DFT results

- bare AlN (10-10) substrate, surface Al atom (bonded to 3 N, and to Cl of the adsorbate; level with the adsorbate-free surface's top heavy atom; Al-N 1.79 to 1.92 Å, Al-adsorbate Cl 2.51 Å) beside reacted AlCl3 (split into AlCl2 (on Al and N) and Cl (on Al)), coverage 1.08 per nm²: HSE06 ΔSCF on r2SCAN+rVV10 geometries (remark: its lab check passed, but had no case like this; other products may be lower) Al 2p3/2 chemical shift referenced to the substrate's own Al 2p3/2 line 0.79 eV
- polar dissociation of an isolated AlCl(OH) molecule to Al(OH)⁺ and Cl⁻ by electron impact: ωB97M-V//ωB97X-D3(BJ) (remark: not checked against measurements) thermochemical threshold at 0 K 8.31 eV
- a-Al2O3 with an OH site density of 7.2 sites/nm², reaction O-H* + GaCl3 → O-GaCl2* + HCl, 1.11 nm² cell, gas at 10 Pa: transition-state theory on rev-vdW-DF2//r2SCAN+rVV10 (remark: this method missed its lab check on sticking probabilities; one patch of a glass that a learned potential made; other bonds change too; the saddle covers only part of the step; the slab has a lower form; with estimated vibrations) log10 kr (reverse reaction, kr in s⁻¹) at 250 °C 9.9, log10 of the fraction of impinging molecules that react at 250 °C -0.6
- the reaction Ru(cymene)* → Ru(cyclo[C(C(CH3)2)CHCHC(CH3)CHCH])* + H* on Ru(0001), cymene: p-cymene: RPBE//rev-vdW-DF2 intrinsic activation energy of the surface step, from the adsorbed reactant 1.35 eV
- Ta2C in P-3m1, Ni migration by the vacancy mechanism, on Ta's site, paired with a vacancy of Ta, rich limits set by the pure elements or spontaneous vacancies, ignoring other compounds: DFT-r2SCAN (remark: this method missed its lab check; diffusion in real samples may be far faster) Q with thermal equilibrium vacancies (Ta-rich limit) 7.87 eV, Q with thermal equilibrium vacancies (C-rich limit) 6.77 eV
- gas-phase reaction IrCp(CO)(SMe2) → IrCp(SMe2) + CO: a collision-limit estimate on PBE0-D3(BJ) (remark: not checked against measurements; a ground state's spin is unsure) upper-bound log10 k(p→∞) at 200 °C, with k in s⁻¹ -14.1, upper-bound log10 k(p→∞) at 300 °C, with k in s⁻¹ -8.3, upper-bound log10 k(p→∞) at 400 °C, with k in s⁻¹ -4.3
- Si(100)-(2×1), with one H on each dimer atom, band of the antisymmetric C-H stretch of CH3 bonded to O (the higher in wavenumber of 2 such; 2 modes per cell) at the reacting site after the step Si-H* + Si(nPr)(OMe)3 → Si-Si(nPr)(OMe)2* + MeOH, 1.2 nm² cell: rev-vdW-DF2 (remark: the product may have lower forms) mean harmonic wavenumber weighted by IR intensity 3004 cm⁻¹
- the gas-phase dissociative ionization e⁻ + MoCpCl → MoCp⁺ + Cl + 2 e⁻: r2SCAN-D4//ωB97X-D3(BJ) (remark: not checked against measurements) thermochemical threshold at 0 K 11.20 eV